Simulation summary

[r²SCAN+rVV10] free-standing rs-GaN(100) (bulk space group Fm-3m, thickness of 8 cation layers), 2×2 slab, coverage of 3 H2O per 36 Å² on each face (remark: not checked against measurements; it may have no barrier to the lower form; only metastable): mean bond length in cation plane 1 from each surface, averaged over both sides = 2.049 Å, mean bond length in cation plane 2 from each surface, averaged over both sides = 2.092 Å, mean bond length in cation plane 3 from each surface, averaged over both sides = 2.107 Å, mean bond length in cation plane 4 from each surface, averaged over both sides = 2.107 Å